{"compound": "GaB3N2P2", "system": "two-dimensional crystal, uniaxial ΔL/L0 = -1% along the in-plane direction orthogonal to a shortest lattice vector", "method": "WC", "conduction band minimum below the vacuum level [eV]": 3.51}
{"compound": "AlSe", "system": "two-dimensional crystal, in-plane strain: -1%, biaxial", "method": "r2SCAN", "conduction band minimum below the vacuum level [eV]": 3.75}
{"compound": "SnO", "system": "sheet", "method": "WC", "conduction band minimum below the vacuum level [eV]": 2.52}
{"compound": "InGa2TeSe2", "system": "two-dimensional crystal, εyy = +3%, other strain components zero, y in-plane and ⊥ shortest lattice vector", "method": "LDA", "remark": "doubtful", "conduction band minimum below the vacuum level [eV]": 4.29}
{"compound": "Ge4Se3Te", "system": "two-dimensional crystal", "method": "PBEsol", "conduction band minimum below the vacuum level [eV]": 3.44}
{"compound": "InS", "system": "sheet", "method": "r2SCAN", "conduction band minimum below the vacuum level [eV]": 4.37}
{"compound": "Sn2SeTe", "system": "two-dimensional crystal, in-plane strain: +2.4%, biaxial", "method": "LDA", "conduction band minimum below the vacuum level [eV]": 4.03}
{"compound": "WSSe", "system": "two-dimensional crystal", "method": "SCAN", "remark": "doubtful", "conduction band minimum below the vacuum level [eV]": 4.26}
{"compound": "Tl3Ga3Se4Te2", "system": "two-dimensional crystal", "method": "PBE0@PBE", "remark": "doubtful", "conduction band minimum below the vacuum level [eV]": 4.12}
{"compound": "Bi2O2ClBr", "system": "sheet, +2% biaxial strain in its plane", "method": "PBEsol", "remark": "doubtful", "conduction band minimum below the vacuum level [eV]": 5.02}
{"compound": "Mo2S2SeTe", "system": "two-dimensional crystal, in-plane strain: +2.4%, biaxial", "method": "HSE06", "remark": "doubtful", "conduction band minimum below the vacuum level [eV]": 4.52}
{"compound": "MgCl2", "system": "sheet, -0.5% biaxial strain in its plane", "method": "HSE12s", "conduction band minimum below the vacuum level [eV]": 1.68}